Simulation summary

Q: What does r2SCAN give for the (11-20) surface of BaIn2Ge6As2 in P63/mmc?
A: The surface energy is 0.87 J/m².

Task: estimate the r2SCAN result for a (112)-oriented orthorhombic AlNiBO4 surface in #62.
Answer: surface energy 1.58 J/m²

Q: What does PBEsol give for a (131)-oriented orthorhombic Ti4O surface in #64?
A: The surface energy is 2.28 J/m².

Task: estimate the r2SCAN result for a (20-21)-oriented hexagonal In3Rh2Zr3 surface in #189.
Answer: surface energy 1.54 J/m²

Task: estimate the r2SCAN result for a (10-1)-oriented monoclinic P3N5 surface in #14.
Answer: surface energy 0.82 J/m²

Task: estimate the r2SCAN result for a (0001)-oriented hexagonal Mn3Nb2Si surface in #194.
Answer: surface energy 2.46 J/m²

Task: estimate the r2SCAN result for a (511)-oriented orthorhombic Ni2La3O7 surface in #63.
Answer: surface energy 1.18 J/m²

Task: estimate the r2SCAN+U result for the (10-14) surface of NiTiO3 in R3c.
Answer: surface energy 1.53 J/m²

Q: What does r2SCAN give for a (02-21)-oriented rhombohedral Mn2Ti3N surface in #155?
A: The surface energy is 2.20 J/m².

Task: estimate the r2SCAN result for the (10-14) surface of LiMgH3 in R3c.
Answer: surface energy 0.73 J/m²

Q: What does r2SCAN+rVV10 give for the (201) surface of Ac2O2Se in Pnma (remark: may be polar)?
A: The surface energy is 1.08 J/m².

Q: What does r2SCAN+rVV10 give for a (11-21)-oriented hexagonal SnGaSb surface in #186?
A: The surface energy is 0.63 J/m².